First-principles data

formula, space group, case, observed, theory, remark, result
Ga2AlN3, "Imm2, orthorhombic", neutral Ga-site vacancy, -, r2SCAN with the RPA's correction, -, Ga vacancy formation energy with RPA correction 8.12 eV
Sc2BiSe, P-6m2, (10-10) surface, -, r²SCAN, -, r2SCAN molecular adsorption energy of NH3 -1.36 eV
CuUF6, R-3, -, -, r2SCAN+rVV10, -, bulk modulus K 24 GPa
K2HoF5, "Pnma, orthorhombic", -, -, HSE, 4f levels left out, computed Eg (direct) 9.35 eV
PrY7Ta24N48, "Cm, monoclinic", -, -, r2SCANh, -, volume per atom 11.3 A^3/atom
A15 Ti3Au, -, -, -, r²SCAN, -, largest atom-resolved magnetic moment 0.28 μB; μ0M 0.00 T; abs(P(EF)) 0.00 %; energy gain of the FM state over the most stable alternative spin configuration -4 meV per magnetic atom
Ba5Pd3, C2/m, (110) surface, -, r²SCAN, -, vacuum work function 2.22 eV
Ti2TcOs, "Fm-3m, cubic", -, -, r²SCAN, -, formation energy per atom -0.70 eV per atom
MoFe14Co, "Cmmm, orthorhombic", -, -, r²SCAN, -, bulk modulus K 169 GPa
OsSbTe, "P2_1/c, monoclinic", -, -, HSE, -, computed band gap 1.45 eV
Li3Ca2, "Fdd2, orthorhombic", (111)-oriented surface, -, RPBE, "on the Li2Ca side of (111), N next to Ca and Li, H to Li", dissociative adsorption barrier of gas-phase NH3 (RPBE) 0.37 eV; DFT-RPBE NH3 dissociation barrier relative to the adsorbed molecule 1.00 eV; transition-state energy ETS for dissociative adsorption of NH3 with the RPBE functional 0.372 eV
PbSnTe2, "R-3m, rhombohedral", -, -, HSE, -, computed band gap 0.66 eV
(SF6)(SeF6)7, "R-3, rhombohedral", (2-1-13)-oriented surface, -, r2SCAN+rVV10, -, surface energy γ 0.12 J/m²
In3AsSe6, "Pm, monoclinic", -, -, HSE, -, computed band gap 1.13 eV
ZrTiC, "C2/m, monoclinic", -, -, r²SCAN, -, rigidity modulus 68 GPa; Young's modulus 173 GPa
Hg2CdTe2S, P3m1, -, -, HSE, -, computed band gap 0.17 eV
BaLaTe4, "C2/m, monoclinic", -, -, r2SCAN+rVV10, -, volumetric mass density 6.05 g/cc; energy relative to competing phases 36 meV per atom; E_coh 4.25 eV per atom; DOS at EF 0.36 per eV per atom
Hg2Nb2O7, "Fd-3m, cubic", -, band gap 1.8 eV (n-type electrode), DD-r2SCANH with spin-orbit coupling, -, computed band gap 2.10 eV
Sc2RuZn3, R-3m, -, -, r²SCAN, -, rigidity modulus 56 GPa; Young's modulus 145 GPa
Cu3Sn, "P6_3/mmc, hexagonal", (30-31)-oriented surface, -, r²SCAN, -, surface energy γ 1.08 J/m²
ZrCoSi, "Pnma, orthorhombic", -, -, r²SCAN, -, bulk modulus K 165 GPa
MAX-phase Zr2GaC, -, (20-21)-oriented surface, -, r²SCAN, -, surface energy γ 1.85 J/m²
rock-salt MnN, Fm-3m, (100) surface, -, r²SCAN, -, r2SCAN molecular adsorption energy of H2O -0.37 eV
Ba2YInSe5, Cmc21, (100) surface, -, "HSE06, as a correction to r2SCAN+rVV10", -, IP_HSE06 5.29 eV; HSE06 electron affinity 3.25 eV
C6H5ON2Cl, P21/c, -, -, r2SCAN+rVV10, -, rigidity modulus 7 GPa; Young's modulus 19 GPa
CaZn2Sb2, "P-3m1, trigonal", -, -, r²SCAN, -, formation energy per atom -0.57 eV per atom
Zn16TaNb7N24, Pm, -, -, r2SCANh, -, formation energy per atom -0.65 eV per atom
As2Te2S, "C2/m, monoclinic", -, -, r2SCAN+rVV10, -, computed band gap 0.67 eV
Bi2O2Te, "I4/mmm, tetragonal", (001)-oriented surface, -, r2SCAN+rVV10, may be polar, surface energy γ 1.17 J/m²
hcp Tc, P63/mmc, (0001) surface, -, "RPA, on RPBE's structures", -, hydrogen adsorption energy in the random phase approximation -0.73 eV; adsorption energy of CO in the random phase approximation -1.33 eV; atomic hydrogen adsorption energy minus CO adsorption energy within the random-phase approximation (RPA) 0.61 eV
Ba2Cu2Cd2S5, "C2/m, monoclinic", (001)-oriented surface, -, r²SCAN, -, surface energy γ 0.37 J/m²
GdCuS2, "P2_1/c, monoclinic", -, -, r²SCAN, -, bulk modulus K 84 GPa